DFT results

| Compound | Space group | Case | measured | Method | Remark | Formation energy per atom [eV per atom] |
|---|---|---|---|---|---|---|
| Hf5Ga2N3 | R-3m, no. 166 | - | - | DFT-PBEsol | - | -1.41 |
| CaCu2Sn2 | P4/nmm, no. 129 | - | - | DFT-PBEsol | - | -0.32 |
| ScZr3Co8 | R3m, no. 160 | - | - | DFT-HSE06 | doubtful: it includes the strain energy of another functional's geometry | 0.24 |
| stannite-type CuMn2InSe4 | - | - | - | DFT (LDA) | doubtful: it includes the strain energy of another functional's geometry | -0.32 |
| Zr3NbAl2C2 | P3m1, no. 156 | - | - | BEEF-vdW | - | -0.65 |
| Pd5Cu | Cmmm | - | - | PET-OMat-S (machine-learned potential) | - | -0.05 |
| ZrTa2Fe3 | P4/mmm, no. 123 | ferromagnetic | - | DFT (LDA) | doubtful: it includes the strain energy of another functional's geometry | -0.25 |
| Al4P3Bi | I-42m, no. 121 | - | - | PBEsol+D3(BJ) | - | -0.29 |
| TaPtS2Se2 | Pm, no. 6 | - | - | rev-vdW-DF2 | - | -0.62 |
| HgZnSSe | P63mc | - | - | DFT-HSE06 | - | -0.56 |
| pre-perovskite PbTiO3 | I4/m, no. 87 | - | PbTiO3 (macedonite, P4mm): formation enthalpy -1198.7 kJ/mol (298.15 K) | DFT-PBEsol | - | -2.35 |
| TiInF6 | R-3m, no. 166 | - | - | optB88-vdW | doubtful: it includes the strain energy of another functional's geometry | -2.96 |